Simulation summary

wurtzite-structure AlN with 27.1% of its cation sites occupied by Sc, stress-free, one quasi-random Al35Sc13N48 cell | DFT-PBEsol | longitudinal wave velocity along the c axis at constant electric displacement 8.90 km/s
wurtzite-structure Al0.75Sc0.25N with 12.5% of its cation sites occupied by Gd, stress-free, one quasi-random Al30Sc12Gd6N48 cell | r2SCAN+rVV10 | longitudinal wave velocity along the c axis at constant electric displacement 7.80 km/s
wurtzite AlN alloyed with Ca and Ta at 4.17% and 2.08% of the cation sites, respectively, stress-free, one quasi-random Al45Ca2TaN48 cell | DFT-PBEsol | longitudinal wave velocity along the c axis at constant electric displacement 9.95 km/s
wurtzite-structure AlN with 8.33% of its cation sites occupied by B, (0001) film at -3% biaxial strain, one quasi-random Al44B4N48 cell | DFT (LDA) (remark: not checked against measurements) | longitudinal wave velocity along the c axis at constant electric displacement 11.71 km/s
Si-doped wurtzite AlN with Si on 12.5% of cation sites and charge-compensating vacancies on 4.17% of cation sites, stress-free, one quasi-random Al40Si6N48 cell | DFT-r2SCAN | longitudinal wave velocity along the c axis at constant electric displacement 10.93 km/s
wurtzite-structure ZnO with 33.3% of its cation sites occupied by Cd, stress-free, one quasi-random Zn32Cd16O48 cell | DFT-HSE06 (remark: not checked against measurements) | longitudinal wave velocity along the c axis at constant electric displacement 5.66 km/s
Si-doped wurtzite Al0.75Sc0.25N with Si on 12.5% of cation sites and charge-compensating vacancies on 4.17% of cation sites, stress-free, one quasi-random Al28Sc12Si6N48 cell | r2SCAN+rVV10 | longitudinal wave velocity along the c axis at constant electric displacement 9.35 km/s
wurtzite-structure GaN with 33.3% of its cation sites occupied by La, (0001) film at -3% biaxial strain, one quasi-random Ga32La16N48 cell | r2SCAN+rVV10 (remark: not checked against measurements) | longitudinal wave velocity along the c axis at constant electric displacement 5.46 km/s
wurtzite GaN alloyed with Li and Si at 12.5% and 25% of the cation sites, respectively, stress-free, one quasi-random Ga30Si12Li6N48 cell | DFT (LDA) (remark: not checked against measurements) | longitudinal wave velocity along the c axis at constant electric displacement 8.57 km/s
wurtzite AlN alloyed with Zn and Mo at 12.5% and 4.17% of the cation sites, respectively, stress-free, one quasi-random Al40Zn6Mo2N48 cell | DFT (LDA) (remark: the gap is narrow, which makes responses unsure) | longitudinal wave velocity along the c axis at constant electric displacement 9.41 km/s
wurtzite AlN alloyed with Mg and Ta at 16.7% and 8.33% of the cation sites, respectively, (0001) film at +2% biaxial strain, one quasi-random Al36Mg8Ta4N48 cell | DFT-PBEsol (remark: not checked against measurements) | longitudinal wave velocity along the c axis at constant electric displacement 8.15 km/s
Hf-doped wurtzite Al0.75Sc0.25N with Hf on 18.8% of cation sites and charge-compensating vacancies on 6.25% of cation sites, stress-free, one quasi-random Al24Sc12Hf9N48 cell | DFT-HSE06 | longitudinal wave velocity along the c axis at constant electric displacement 6.66 km/s
wurtzite Al0.75Sc0.25N alloyed with Mg and Zr at 4.17% and 4.17% of the cation sites, respectively, stress-free, one quasi-random Al32Sc12Zr2Mg2N48 cell | DFT-r2SCAN | longitudinal wave velocity along the c axis at constant electric displacement 8.91 km/s
Si-doped wurtzite Al0.75Sc0.25N with Si on 6.25% of cation sites and charge-compensating vacancies on 2.08% of cation sites, stress-free, one quasi-random Al32Sc12Si3N48 cell | DFT (LDA) | longitudinal wave velocity along the c axis at constant electric displacement 8.98 km/s
wurtzite-structure AlN with 16.7% of its cation sites occupied by Y, (0001) film at +2% biaxial strain, one quasi-random Al40Y8N48 cell | DFT (LDA) (remark: not checked against measurements) | longitudinal wave velocity along the c axis at constant electric displacement 8.88 km/s
wurtzite AlN with Gd on 8.33% of the cation sites, (0001) film at 0% biaxial strain, one quasi-random Al44Gd4N48 cell | DFT (LDA) (remark: not checked against measurements) | longitudinal wave velocity along the c axis at constant electric displacement 9.41 km/s